Simulation summary

formula & case & functional & remark & Hf 4f7/2 BE (vs. E_vac of the adsorbate-free surface, one-point calibration to experiment) [eV] \\
\hline
bare m-HfO₂(-111) surface & surface Hf atom (bonded to 6 O, and to N of the adsorbate; 0.9 Å below the adsorbate-free surface's top heavy atom) beside the adsorbed product of the step SiH2(NEt2)2 → SiH2(NEt2)* + NEt2*, coverage 0.76 per nm² & PBEsol ΔSCF on r2SCAN+rVV10 geometries & its lab check passed, but had no case like this; its calibration, in a metal, may not carry over; the product may have lower forms; less sure for a transition metal in a compound & 21.53 \\